1. Ga₂GeTe₂ (#164): r²SCAN+rVV10 formation energy per atom -0.33 eV per atom
2. La₃₂CTe₂₃ (#82): r²SCAN formation energy per atom -1.46 eV per atom
3. Tb₆Ni₁₄B₄C (#38), nonmagnetic calculation: r²SCAN formation energy per atom -0.41 eV per atom
4. Li₆Ba₈Ca₂NF₂₃ (#139): r²SCAN formation energy per atom -3.63 eV per atom
5. Li7O3F (P-3m1): r²SCAN formation energy per atom -2.18 eV per atom
6. LiTiTa₃N₅ (#12): r²SCAN formation energy per atom -1.40 eV per atom
7. Sc₂Zr₃HgB₈Bi (#156): r²SCAN formation energy per atom -0.85 eV per atom
8. La3GaO6 (Cmc21): HSE formation energy per atom -3.19 eV per atom
9. W₃Zn₅Al₁₀ (#150): r²SCAN+rVV10 formation energy per atom -0.03 eV per atom
10. CsAgZrS₃ (#63): r²SCAN formation energy per atom -1.37 eV per atom
11. VSbO₄ (#15): r²SCAN+rVV10 formation energy per atom -2.06 eV per atom
12. Hg₃ZnTe₄ (#215): r²SCAN+rVV10 formation energy per atom -0.25 eV per atom
13. orthorhombic GeS: r²SCAN formation energy per atom -0.25 eV per atom [lab value: formation enthalpy -69 kJ/mol (298 K)]
14. LaPd₂ (#189): r²SCAN formation energy per atom -0.81 eV per atom
15. Sr₄SiSe₂ (#122): r²SCAN formation energy per atom -1.48 eV per atom
16. Ni7Pt (Fm-3m): r²SCAN formation energy per atom -0.04 eV per atom
17. K₂Sr₂Te₃ (#166): vdW-DF-cx formation energy per atom -1.36 eV per atom
18. Y₃Pd₁₅Bi₂ (#194), nonmagnetic calculation: r²SCAN formation energy per atom -0.62 eV per atom
19. ZnAlSbTe (#160): r²SCAN formation energy per atom -0.41 eV per atom
20. Zr₃Ni₅Pd₄ (#12): r²SCAN formation energy per atom -0.57 eV per atom
21. Cs₄Sc₁₄S₂₁ (#12): r²SCAN+rVV10 formation energy per atom -2.14 eV per atom
22. Sn₃O₂F₂ (#60): r²SCAN+rVV10 formation energy per atom -1.85 eV per atom
23. Hf₃₁RuO₆₄ (#8): r²SCAN formation energy per atom -3.66 eV per atom
24. Zr₁₀ON₁₀ (#1): r²SCAN formation energy per atom -2.00 eV per atom
25. HfNbGe (#194): r²SCAN formation energy per atom -0.45 eV per atom
26. In₂O (#186), nonmagnetic calculation: r²SCAN+rVV10 formation energy per atom -0.77 eV per atom
27. Ba₂PdH₄ (#1): r²SCAN+rVV10 formation energy per atom -0.63 eV per atom
28. Rb₂S₂ (#189): r²SCAN+rVV10 formation energy per atom -1.10 eV per atom
29. TaCo₆Be (#225): r²SCAN formation energy per atom 0.08 eV per atom
30. half-Heusler MgPdSb: r²SCAN+rVV10 formation energy per atom -0.65 eV per atom
31. PdBi₃ (#166): r²SCAN formation energy per atom -0.11 eV per atom
32. KCu₂PSe₄ (#152): r²SCAN+rVV10 formation energy per atom -0.46 eV per atom